First-principles data

crystal, space group, case, theory, remark, result
monoclinic ZrSe3, #11, "Se-site P, on the 2e position, fractional coordinates 0.04, 0.25, 0.83", DD-RSH-CAM, -, (-/0) level relative to the valence band maximum 0.56 eV; (-/0) level's depth below the conduction band minimum 0.54 eV
PbFCl-type NdSF, -, vacancy on the S sublattice, HSE06, further charges may be stable; 4f levels left out, (+/2+) level relative to the valence band maximum 2.06 eV; (+/2+) level's depth below the conduction band minimum 0.10 eV; (0/+) level relative to the valence band maximum 2.13 eV; (0/+) level's depth below the conduction band minimum 0.02 eV
hexagonal CeNiAs, #187, -, r2SCAN, -, atomic volume 19.5 A^3/atom
SrSc2(SeO3)4, P-1, "La on Sr's site, in the growth that favours it most", r2SCAN with HSE06 band edges, -, formation energy at the VBM for charge state +1 -1.81 eV; formation energy at the VBM for charge state 0 1.95 eV; formation energy at the VBM for charge state -1 4.83 eV; formation energy at the VBM for charge state -2 8.88 eV; formation energy at the VBM for charge state -3 12.65 eV
monoclinic Sb3AsSe6, #11, "(001) face, Se termination above Sb and Se", r2SCAN+rVV10, -, γ_avg 0.22 J/m²; azimuthally averaged mean surface stress (tensile > 0) 0.2 N/m
monoclinic Gd2Si2O7, #14, "(010) face, O (out of GdO) termination above a half layer of O, a half layer of O, Si, O, Gd (out of GdO) and GdSiO, from the bulk band edges", r2SCAN, -, E_vac − E_CBM 3.37 eV
tetragonal Co5Sn7, #107, "(110) face, a half layer of Sn termination above Sn", r2SCAN, -, specific surface energy 1.01 J/m²
rhombohedral ScSiSe3, #148, vacancy on the Se sublattice, DD-RSH-CAM, further charges may be stable, (0/2+) level relative to the valence band maximum 1.20 eV; (0/2+) level's depth below the conduction band minimum 1.17 eV